| formula | symmetry | case | functional | remark | result |
|---|---|---|---|---|---|
| a-InGaO (In:Ga = 1:1) | - | Ga atom (neighbours O at 1.83, 1.83 and 1.86 Å; nearest metal Ga at 3.09 Å; 1.72 Å from the defect) at an O vacancy (charge +1; the missing O was bonded to 1 In and 2 Ga; nearest metals Ga at 1.7 Å, In at 1.9 Å, Ga at 2.6 Å, Ga at 3.3 Å and In at 3.4 Å) | LAK on r²SCAN geometries | not checked against measurements; a learned potential made the glass; the isotropic part lacks core polarization; this form is never the stable one in HSE06 | isotropic hyperfine parameter for ⁶⁹Ga 785 MHz; smallest-magnitude principal value of the ⁶⁹Ga hyperfine tensor 728 MHz; intermediate-magnitude principal component of the gallium-69 hyperfine interaction 731 MHz; ⁶⁹Ga hyperfine coupling A<sub>zz</sub> (largest-magnitude principal value) 897 MHz |
| gas-phase electron-impact dissociative ionization FSO3H + e⁻ → H⁺ + OSFO2 + 2e⁻ | - | parent molecule: fluorosulfonic acid | B2GP-PLYP-D3(BJ)//ωB97X-D3(BJ) | not checked against measurements | E<sub>th</sub> (thermochemical, 0 K) 18.21 eV |
| CHCCHCHCCH adsorbed on the Ru (10-11) facet | - | - | r²SCAN+rVV10//rev-vdW-DF2 | the same calculation in rev-vdW-DF2 missed its lab check | adsorption energy, with more negative values meaning stronger binding -7.49 eV; formation energy relative to CH<sub>4</sub>(g) and H<sub>2</sub>(g) 5.11 eV |
| a-SiO<sub>2</sub> slab with 4.1 surface OH per nm² | - | reaction O-H* + RuCp2 → O-Ru(C5H5)* + CpH (RuCp2 = bis(cyclopentadienyl)ruthenium) at a full inhibitor layer of acetic acid (bound by AcOH + OH* → C2H3O2* + H2O; 3.4 per nm²), lateral cell area 1.45 nm², under 10 Pa of gas | transition-state theory on rev-vdW-DF2//r²SCAN+rVV10 | not checked against measurements; an unconfirmed saddle; one patch of a glass that a learned potential made; the slab has a lower form; with estimated vibrations | activation energy of the reaction from the adsorbed state, from the local Arrhenius slope at 250 °C 3.19 eV; log10 of the first-order rate constant for reaction of the adsorbed species, in s⁻¹, at 250 °C -19.2; lg(k<sub>rev</sub>/s⁻¹), T = 250 °C 5.6; decadic logarithm of the reaction probability per incident molecule at 250 °C -30.9 |
| hydrogen-covered Si<sub>0.25</sub>Ge<sub>0.75</sub> (001) surface with 2×1 periodicity, apart from the reaction site, with in-plane lattice constrained to silicon (ε = −3.0%) | - | reaction SiHCl3(g) → SiHCl2* + Cl* (dissociative adsorption) at the two atoms of one dimer (bare Si and bare Si), 2.36 nm² supercell | transition-state theory on RPBE//r²SCAN+rVV10 | r2SCAN+rVV10 missed its lab check on barriers; a barrierless path may exist; one random arrangement of the alloy | lg(r/s⁻¹) per free surface site, gas → TS, 1 Torr, 300 °C -3.9; lg(r/s⁻¹) per free surface site, gas → TS, 1 Torr, 400 °C -3.2; lg(r/s⁻¹) per free surface site, gas → TS, 1 Torr, 500 °C -2.6 |
| low-density a-InGaZnO<sub>4</sub> (ρ = 5.24 g/cm³) | - | O atom (bonded to 2 In and 1 Zn; 3.38 Å from the defect) at an O vacancy holding one H (charge +1; as H on metal; the missing O was bonded to 2 Ga and 1 Zn; nearest metals Ga at 1.8 Å, Ga at 1.9 Å, Zn at 2.6 Å, Zn at 3.0 Å and Zn at 3.2 Å) | r²SCAN | such values missed their lab check; a learned potential made the glass | NQCC C_Q for ¹⁷O -3.19 MHz; η<sub>Q</sub> 0.76 |
| c-Si | - | gallium–vacancy pair (V<sub>Si</sub>–Ga<sub>Si</sub>), total magnetic moment 0 μB for q = +1 and 1 μB for q = 0 | r²SCAN | - | total mass-weighted distortion ΔQ (+1/0) 2.37 amu^½ Å; maximum atomic displacement between charge states +1 and 0 0.23 Å |
| BN(C(CH<sub>3</sub>)(NCH<sub>3</sub>))(CH<sub>3</sub>) adsorbate on the Ni(111) slab | - | - | rev-vdW-DF2 | this method missed its lab check | reaction energy of formation from gaseous BH<sub>3</sub>, NH<sub>3</sub>, CH<sub>4</sub> and H<sub>2</sub> 1.29 eV |
| the reaction CH3C(CH)OH* → CH3C(C)OH* + H* on Ir(111) | - | - | harmonic transition-state theory on RPBE//rev-vdW-DF2 | - | common logarithm of the rate constant of the back reaction in s⁻¹ per site, at 300 °C and unit coverages 4.5 |
| gaseous WCl2Br3 | - | name: tribromodichlorotungsten | ωB97M-V without VV10//ωB97X-D3(BJ) | not checked against measurements | mean electronic polarisability at zero frequency 21.7 Å³ |
| monoclinic HfO<sub>2</sub> | #14 | substitutional lanthanum impurity at the hafnium site, charge +1, spin 1, about C1 symmetry, nucleus: O with 1 O at 2.10 Å and 4 Hf at 2.20 to 2.45 Å, 2.1 Å from the atom with the most spin | PBEsol on HSE06 geometries | a lower, rearranged state exists | isotropic ¹⁷O hyperfine constant A<sub>iso</sub> -26.1 MHz; electron–nuclear dipolar coupling constant T for ¹⁷O (A∥ = A<sub>iso</sub> + 2T) -30.0 MHz; ¹⁷O NQCC -5.54 MHz; site spin magnetisation (Voronoi-cell integration) 0.383 electrons |
| a-In–Ga–Zn–O with cation ratio In:Ga:Zn = 4:1:1 | - | O atom (bonded to 2 In, 1 Ga and 1 Zn; 3.23 Å from the defect) at an O vacancy (charge 0; the missing O was bonded to 1 In and 2 Ga; nearest metals Ga at 1.4 Å, In at 1.9 Å, Ga at 2.0 Å, In at 3.5 Å and In at 3.6 Å) | r²SCAN | not checked against measurements; a learned potential made the glass; with the core hole its sign may differ | initial-state O 1s core-level shift (CLS) from the mean O binding energy in the defect-free film 0.59 eV; O 1s BE shift (initial state only, same atom, defective minus pristine) 0.20 eV |
| V_O–NH complex near the a-SiO<sub>2</sub>/a-InGaZnO<sub>4</sub> interface (model 2) | - | 5.7 Å from interface 2 on the amorphous SiO<sub>2</sub> side | r²SCAN | one site in one model; not checked against measurements | defect passivation energy versus isolated N<sub>2</sub> and H<sub>2</sub> molecules, negative if exothermic, E<sub>F</sub> at mid-gap of amorphous InGaZnO<sub>4</sub> -1.70 eV; E<sub>pass</sub> for NH<sub>3</sub> passivation with H<sub>2</sub> evolution, negative if exothermic, E<sub>F</sub> = midgap of amorphous InGaZnO<sub>4</sub> -0.71 eV |
| reactant complex of the gas-phase reaction Mo(MeCp)(CO)(NO) + SiH3OH → MoH(OSiH3)(MeCp)(CO)(NO) | - | singlet; second reactant: a molecular model of a lone silanol, in its smallest model; surface modeled: silica | r²SCAN-D4//ωB97X-D3(BJ) | not checked against measurements | enthalpy relative to the separated reactants at 298 K -161.5 kJ mol⁻¹ |
| bare TiN(100) | - | reaction [CH3S]* + Ru(EtCp)2 → EtCp* + [CH3S]Ru(EtCp) (Ru(EtCp)2 = bis(ethylcyclopentadienyl)ruthenium) at a full inhibitor layer of methanethiol (bound by MeSH → CH3S* + ½ H2; 6.2 per nm²), 1.78 nm² cell | r²SCAN+rVV10 | not checked against measurements; from a constrained structure, not a true saddle | TS energy relative to separated reactants 5.43 eV; E<sub>TS</sub> − E<sub>IS</sub>, with the adsorbed state as initial state (IS) 6.20 eV |
| N on Si's site near the interface of pseudomorphic Si0.75Ge0.25 on Si(001) | - | 3.7 angstroms inside the silicon from interface 1 | TASK | one site in one model; shallow levels aren't counted | energetically favoured charge state with E<sub>F</sub> at the top of the Si<sub>0.75</sub>Ge<sub>0.25</sub> valence band 0.00 e; stable defect charge state at E<sub>F</sub> = E<sub>C</sub> of Si<sub>0.75</sub>Ge<sub>0.25</sub> -1 e |
| gaseous Hf(OEt)2 | - | name: diethoxohafnium | binary-encounter-Bethe (BEB) theory on Hartree-Fock orbitals with an ωB97M-V threshold | not checked against measurements; Hartree-Fock's electronic state may differ from DFT's | Maxwell-averaged electron ionisation rate coefficient ⟨σv⟩ at T<sub>e</sub> = 2 eV 2e-15 m³/s; Maxwell-averaged electron ionisation rate coefficient ⟨σv⟩ at T<sub>e</sub> = 3 eV 8.8e-15 m³/s; Maxwell-averaged electron ionisation rate coefficient ⟨σv⟩ at T<sub>e</sub> = 5 eV 3.6e-14 m³/s; Maxwell-averaged electron ionisation rate coefficient ⟨σv⟩ at T<sub>e</sub> = 10 eV 1.5e-13 m³/s |
| RuAl | #221 | unsupported (100) film with a thickness of 3.13 nm, made, 21-atomic-layer slab, Al termination on both surfaces, 300 K, current ∥ [010] | PBEsol on rescaled r²SCAN geometries | not checked against measurements | ballistic conductance per unit width for a Fermi level shift of -0.2 eV 52.7 G₀/nm; ballistic conductance per unit width for a Fermi level shift of -0.1 eV 49.1 G₀/nm; ballistic conductance per unit width for a Fermi level shift of +0.1 eV 39.9 G₀/nm; ballistic conductance per unit width for a Fermi level shift of +0.2 eV 34.6 G₀/nm |
| slab model of the monoclinic Hf<sub>0.5</sub>Zr<sub>0.5</sub>O<sub>2</sub> (001) surface (P21/c, free-standing, 6 cation layers) | - | alternating Hf/Zr layers, coverage of 1 H<sub>2</sub>O per 27 Å² surface cell on each side | r²SCAN+rVV10 | the same calculation in HSE06 missed its lab check; sensitive to the arrangement of H; the k-mesh can miss a band edge | ionization energy (IE) from the bulk VBM to the higher of the two faces' vacuum levels 7.13 eV; ionization energy from the bulk VBM at the surface with the lower vacuum level 7.03 eV |
| amorphous In-Ga-Zn oxide (In:Ga:Zn = 1:3:2) | - | O atom (bonded to 3 In and 1 Ga; 3.41 Å from the defect) at interstitial H (charge -1; as H on metal; nearest metals Zn at 1.7 Å, In at 1.8 Å, Ga at 2.8 Å, In at 3.2 Å and Zn at 3.2 Å) | r²SCAN | such values missed their lab check; a learned potential made the glass; the structure isn't a minimum in HSE06; usually not the lowest form at this charge | NQCC C_Q for ¹⁷O -2.11 MHz; η<sub>Q</sub> 0.62 |
| β-Si<sub>3</sub>N<sub>4</sub> | - | silver in an interstitial position, total magnetic moment 1 μB for q = -2 and 0 μB for q = -3 | r²SCAN | one charge is never the lowest (negative U); such values missed their lab check | reorganisation energy λ for q = -2, starting at the q = -3 equilibrium geometry 0.77 eV; Huang–Rhys factor in charge state -2, starting from the geometry of charge state -3 11; effective phonon energy at charge -2, -2/-3 configuration coordinate 58 meV; reorganisation energy λ for q = -3, starting at the q = -2 equilibrium geometry 0.80 eV; Huang–Rhys factor in charge state -3, starting from the geometry of charge state -2 11; effective phonon energy at charge -3, -2/-3 configuration coordinate 64 meV |
| Y<sub>3</sub>Al<sub>5</sub>O<sub>12</sub> garnet | - | substitutional boron impurity at the oxygen site | r²SCAN | the spin is unsure | N<sub>unpaired</sub> (q = -2) 1 |
| [HfCl<sub>4</sub>(OH)<sub>2</sub>]²⁻(aq) | - | octahedral, S = 0 | B3LYP-D4/C-PCM with no outer waters | - | bond length r(O-H) at the H bearing the most positive charge 0.966 Å; zero-point energy 71.8 kJ mol⁻¹; coordination number of hafnium 6 |
| F-43m 3C-SiC with P impurities filling 3.12% of the C sites (N_P = 1.5×10²¹ cm⁻³) | - | periodically doped with neutral impurities, r2SCAN cell parameters from before doping, excluding SOC | r²SCAN | not checked against measurements | scattering potential of the dopant for conduction electrons (product of cell volume and r.m.s. matrix element, wave vector change 1.44 Å⁻¹, 0.00 eV from the band edge) 61 eV Å³ |
| Cu(CF<sub>3</sub>C(O)CC(CF<sub>3</sub>)O) on the Cu(111) surface | - | - | rev-vdW-DF2 | - | shortest Cu_ads–Cu_surf distance 2.37 Å; shortest adsorbate-to-substrate O–Cu bond distance 2.00 Å; shortest adsorbate-to-substrate C–Cu bond distance 2.14 Å; longest O–C bond in the adsorbed species 1.31 Å; longest C–C bond in the adsorbed species 1.56 Å; d(Cu–O) in the adsorbate 1.92 Å |
| a-In–Ga–Zn–O with cation ratio In:Ga:Zn = 4:2:3 | - | O atom (bonded to 2 In and 1 Ga; 2.74 Å from the defect) at an O vacancy holding one H (charge -1; as H on metal; the missing O was bonded to 1 In, 1 Ga and 2 Zn; nearest metals In at 1.4 Å, In at 2.1 Å, In at 2.1 Å, Zn at 3.0 Å and Ga at 3.4 Å) | LAK on r²SCAN geometries | such values missed their lab check; a learned potential made the glass; metals trap two of the electrons, and in HSE06 such forms are almost never as stable as charge +1 | NQCC C_Q for ¹⁷O 4.54 MHz |
| coherently strained Ag on Ru(0001) | - | - | RPBE | the same calculation in r2SCAN+rVV10 missed its lab check on wetting | energy change per atom on transferring metal from its unstrained bulk to monolayer 1 (negative when it wets) -0.21 eV; per-atom energy of added monolayer 2 with the unstrained bulk metal as zero 0.11 eV; per-atom energy of added monolayer 3 with the unstrained bulk metal as zero 0.16 eV; first-monolayer wetting energy per unit area relative to the bulk metal (negative = wetting) -0.51 J/m2; mean adatom binding energy in the first ML, gas-phase atom reference (positive = bound) 2.22 eV; first-monolayer subsurface energy relative to the surface overlayer, per atom (negative if burial is favoured) 1.38 eV |
| wurtzite BeO | #186 | vacancy on the Be sublattice, 1×10²⁰ cm⁻³ of defects in the -2 charge state, neglecting phonon-carrier scattering | PBEsol (partly with r²SCAN force constants) + T-matrix and Boltzmann transport | the same calculation in r2SCAN missed its lab check on dopants that give free carriers; the defect's scattering is probably a little low; a lower structure may have been missed; this charge state may not be the stable one | lattice thermal conductivity perpendicular to the c axis at 300 K 188 W m⁻¹ K⁻¹; lattice thermal conductivity along the c axis at 300 K 192 W m⁻¹ K⁻¹ |
| gaseous CBrI3⁺ | - | doublet, rearranged, cation of: bromotriiodomethane | ωB97X-D3(BJ) | - | C–Br distance 1.885 Å; shortest C–I interatomic distance 2.091 Å |
| a single Ti adatom on monolayer MoS2 | - | - | r²SCAN+rVV10 | this method missed its lab check on metal adatoms; functionals disagree on its spin; one such structure, met by chance | adsorption energy of the atom from vacuum, after it has incorporated into or reconstructed the surface -3.065 eV |
| the gas-phase reaction InH2(vinyl) → InH3 + C2H2 | - | - | PBE0-D3(BJ) | - | imaginary frequency of the transition state (absolute value) 883 cm-1; d(C-H) of the breaking bond in the transition state 1.803 Å; d(In-C) of the breaking bond in the transition state 2.380 Å; In···H separation in the TS structure for the nascent bond 1.830 Å |
| gas-phase reaction Ru(allyl)2(cod) → Ru(allyl)2 + cod | - | cod: 1,5-cyclooctadiene | a collision-limit estimate on PBE0-D3(BJ) | not checked against measurements; a ground state's spin is unsure | log10 of an upper bound on the high-pressure rate constant in s⁻¹ at 200 °C -3.8; log10 of an upper bound on the high-pressure rate constant in s⁻¹ at 300 °C 0.6; log10 of an upper bound on the high-pressure rate constant in s⁻¹ at 400 °C 3.7 |